Compound	Space group	Method	Result
Ni14VNb	P4/mmm, tetragonal	r²SCAN	mean Bader basin volume (Nb) 11.8 Å³; mean Bader basin volume (V) 9.1 Å³; mean Bader basin volume (Ni) 11.1 Å³
PbB4O7	Pmn2_1, orthorhombic	r²SCAN	mean Bader basin volume (Pb) 18.9 Å³; mean Bader basin volume (B) 1.2 Å³; mean Bader basin volume (O) 11.3 Å³
Sn2PdRuMg2Li2	P-4m2, tetragonal	r²SCAN	mean Bader basin volume (Li) 3.4 Å³; mean Bader basin volume (Mg) 6.3 Å³; mean Bader basin volume (Ru) 29.1 Å³; mean Bader basin volume (Pd) 28.2 Å³; mean Bader basin volume (Sn) 27.8 Å³
NdSb	Fm-3m, cubic	r2SCAN+rVV10	mean Bader basin volume (Nd) 21.9 Å³; mean Bader basin volume (Sb) 42.7 Å³
C20H19N	P-1, triclinic	r2SCAN+rVV10	mean Bader basin volume (C) 10.5 Å³; mean Bader basin volume (H) 6.5 Å³; mean Bader basin volume (N) 15.3 Å³
AlFeRu2	P4/mmm, tetragonal	r²SCAN	mean Bader basin volume (Ru) 18.6 Å³; mean Bader basin volume (Fe) 10.1 Å³; mean Bader basin volume (Al) 4.8 Å³
Cs2RaAm2O7	I4/mmm	r²SCAN	mean Bader basin volume (Cs) 34.1 Å³; mean Bader basin volume (Ra) 25.6 Å³; mean Bader basin volume (Am) 14.5 Å³; mean Bader basin volume (O) 14.7 Å³
In2CuHf6	P-62m, hexagonal	r²SCAN	mean Bader basin volume (Hf) 19.0 Å³; mean Bader basin volume (Cu) 20.7 Å³; mean Bader basin volume (In) 26.9 Å³
Al4PtBaGe2	R-3m, rhombohedral	r²SCAN	mean Bader basin volume (Ba) 28.1 Å³; mean Bader basin volume (Pt) 38.9 Å³; mean Bader basin volume (Al) 8.4 Å³; mean Bader basin volume (Ge) 36.8 Å³
BiPd2Sb	P-6m2, hexagonal	r²SCAN	mean Bader basin volume (Pd) 19.1 Å³; mean Bader basin volume (Bi) 24.5 Å³; mean Bader basin volume (Sb) 23.9 Å³
cubic antiperovskite CuMn3N	-	r²SCAN	mean Bader basin volume (Mn) 11.6 Å³; mean Bader basin volume (Cu) 16.7 Å³; mean Bader basin volume (N) 9.6 Å³
Pd2CoSe2	Ibam, orthorhombic	r²SCAN	mean Bader basin volume (Co) 10.5 Å³; mean Bader basin volume (Pd) 16.3 Å³; mean Bader basin volume (Se) 18.5 Å³
Ga3Pd2Y	Cmcm, orthorhombic	r²SCAN	mean Bader basin volume (Y) 16.5 Å³; mean Bader basin volume (Pd) 20.0 Å³; mean Bader basin volume (Ga) 16.6 Å³
Sn3Ni12W	P4/mmm, tetragonal	r²SCAN	mean Bader basin volume (W) 13.5 Å³; mean Bader basin volume (Ni) 11.6 Å³; mean Bader basin volume (Sn) 14.9 Å³
Y6Au2C	P21/c	r²SCAN	mean Bader basin volume (Y) 19.3 Å³; mean Bader basin volume (Au) 43.6 Å³; mean Bader basin volume (C) 19.8 Å³
CuZr4Si	P4/mcc, tetragonal	r²SCAN	mean Bader basin volume (Zr) 18.7 Å³; mean Bader basin volume (Cu) 19.4 Å³; mean Bader basin volume (Si) 21.4 Å³
WCaSrBaO6	P-1, triclinic	r²SCAN	mean Bader basin volume (Ba) 22.2 Å³; mean Bader basin volume (Sr) 17.4 Å³; mean Bader basin volume (Ca) 11.0 Å³; mean Bader basin volume (W) 8.5 Å³; mean Bader basin volume (O) 14.1 Å³
Fe2YBaO5	Pmma, orthorhombic	r2SCAN+U	mean Bader basin volume (Ba) 22.1 Å³; mean Bader basin volume (Y) 12.1 Å³; mean Bader basin volume (Fe) 9.2 Å³; mean Bader basin volume (O) 12.9 Å³
SnAuGeTe3	P2_1/m, monoclinic	r2SCAN+rVV10	mean Bader basin volume (Au) 23.1 Å³; mean Bader basin volume (Sn) 24.1 Å³; mean Bader basin volume (Ge) 19.4 Å³; mean Bader basin volume (Te) 33.1 Å³
InBeKF4	P2_1/m, monoclinic	r2SCAN+rVV10	mean Bader basin volume (K) 19.1 Å³; mean Bader basin volume (Be) 1.3 Å³; mean Bader basin volume (In) 25.1 Å³; mean Bader basin volume (F) 15.2 Å³
Fe4CeAs12	Im-3, cubic	r²SCAN	mean Bader basin volume (Ce) 19.0 Å³; mean Bader basin volume (Fe) 11.0 Å³; mean Bader basin volume (As) 18.3 Å³
TlBS3	P2_1/c, monoclinic	r²SCAN	mean Bader basin volume (Tl) 31.1 Å³; mean Bader basin volume (B) 3.6 Å³; mean Bader basin volume (S) 25.2 Å³
MoV5	Cmmm, orthorhombic	r²SCAN	mean Bader basin volume (V) 12.7 Å³; mean Bader basin volume (Mo) 18.8 Å³
YLa3Sb2	Ibam, orthorhombic	r2SCAN+rVV10	mean Bader basin volume (La) 27.6 Å³; mean Bader basin volume (Y) 25.0 Å³; mean Bader basin volume (Sb) 42.1 Å³